{"compound": "TiVCSi", "space_group": "No. 164", "system": "-2.4% uniaxial deformation along [0001]", "method": "HSE12s", "density of electronic states g(E) within roughly 0.2 eV on either side of the Fermi level [states/eV per atom]": 0.316, "ΔE vs. the undeformed cell [meV atom⁻¹]": 6.488, "σ (uniaxial, tension positive) [GPa]": -7.490}
{"compound": "Mg2STe", "space_group": "No. 122", "method": "LDA", "compression modulus [GPa]": 48}
{"compound": "RbCo3O6", "space_group": "No. 12", "system": "(010) in-plane biaxial strain of +2%", "method": "PBEsol+SOC", "total magnetic moment per atom [μB/atom]": 0.20}
{"compound": "BaAg2IrF8", "space_group": "No. 10", "system": "(100) in-plane biaxial strain of +1.5%", "method": "r2SCAN", "total magnetic moment per atom [μB/atom]": 0.08}
{"compound": "stibnite (Sb2S3)", "system": "+0.75% uniaxial deformation along [001]", "method": "rev-vdW-DF2", "orientationally averaged effective hole mass (harmonic average) [mₑ]": 0.852, "ΔE vs. the undeformed cell [meV atom⁻¹]": 0.181, "σ (uniaxial, tension positive) [GPa]": 0.328}
{"compound": "Nb2W5", "space_group": "R-3m", "method": "r2SCAN", "average volume per atom [Å³/atom]": 16.4}
{"compound": "BaSr4Mg4", "space_group": "No. 139", "method": "PBEsol", "lowest zone-center optical phonon frequency (negative if imaginary) [cm^-1]": 27.57}
{"compound": "FeMnS3", "space_group": "No. 11", "method": "HSE06", "maximum atom-resolved spin moment [μ_B]": 3.623}